{"compound": "SiH2CH3* on Si-terminated PtSi(011) (b < a < c) at a preadsorbed F coverage of 7.6 nm⁻²", "system": "1.58 nm² cell", "method": "rev-vdW-DF2", "remark": "the surface itself rearranges; the layer rearranges into a lower form than its reference; may include a further rebuilding of the surface", "shortest bond from adsorbate Si to surface Pt [Å]": 2.51, "C-H bond length within the adsorbate [Å]": 1.10, "C-Si bond length within the adsorbate [Å]": 1.87, "Si-H bond length within the adsorbate [Å]": 1.49}